{"compound": "ScHBrI", "space_group": "P63mc", "method": "rVV10", "B_0 [GPa]": 33}
{"compound": "Al2SrS2Se2", "space_group": "Cccm", "method": "PBEsol", "B_0 [GPa]": 37}
{"compound": "lead zirconium hafnium oxide Pb2ZrHfO6", "space_group": "R3m", "method": "PBEsol", "B_0 [GPa]": 135}
{"compound": "HgZn7Te8", "space_group": "P3m1", "method": "PET-MAD-S 1.6 (machine-learned potential)", "B_0 [GPa]": 46}
{"compound": "Li3Ti3Ir3SnSi2", "space_group": "Imm2", "method": "PBEsol", "B_0 [GPa]": 173}
{"compound": "MgPd2Ag intermetallic", "space_group": "P4/mmm", "method": "PBEsol", "B_0 [GPa]": 128}
{"compound": "Cd4ZnS3Te2", "space_group": "R3m", "method": "SevenNet-0+D3(BJ) (machine-learned potential)", "B_0 [GPa]": 50}
{"compound": "calcium silver antimonide CaAgSb", "space_group": "P63mc", "method": "PET-OMAD-S (machine-learned potential)", "B_0 [GPa]": 56}
{"compound": "hafnium zirconium oxide HfZr3O", "space_group": "Pm-3m", "method": "PET-OMAD-S (machine-learned potential)", "B_0 [GPa]": 125}
{"compound": "PtNiPd4Ru2Ge4", "space_group": "I-42m", "method": "SevenNet-l3i5 (machine-learned potential)", "B_0 [GPa]": 162}
{"compound": "V3Ta5", "space_group": "P4/mmm", "method": "PET-OMat-S (machine-learned potential)", "B_0 [GPa]": 176}
{"compound": "tantalum hafnium tin selenide Ta2HfSnSe8", "space_group": "C2/m", "method": "rVV10", "B_0 [GPa]": 35}